DFT results

Crystal  Symmetry  Functional  Remark  Result
KClF2  R-3m  LDA  doubtful: it includes the strain energy of another functional's geometry  formation enthalpy -1.88 eV/atom
AlCr  Pm3̄m  r²SCAN  not the ground state  density 4.705 g cm⁻³; mean NN distance 2.626 angstrom; cell parameter a 3.032 angstrom; ⟨d⟩ from the Cr site to its 8 NNs 2.626 angstrom